DFT results

Within r2SCAN+rVV10, orthorhombic MnNa₂Te₂ (No. 72) is found to have a mean electron mass of 1.10 electron masses.